{"formula": "YS2", "sg": "C2/m", "case": "(010) surface, 4.3 Å film", "xc": "LDA", "ionization potential [eV]": 5.54}
{"formula": "rhombohedral CaGaBSnO6", "sg": "R3, #146", "xc": "GGA-PBEsol", "mean atomic volume [Å³/atom]": 12.0}